Calculated properties

1. ZrSe (P63/mmc): DFT (LDA) DOS near EF (about ±0.2 eV) 0.357 states/eV per atom, ⟨vF⟩ 3.809 10⁵ m/s
2. FeNi6Ge (P4/mmm), +1.6% uniaxial strain along [001], other dimensions held: SCAN DOS near EF (about ±0.2 eV) 0.564 states/eV per atom, spin polarisation in the vicinity of the Fermi level -50.40 %, maximum site-projected spin moment 3.225 Bohr magnetons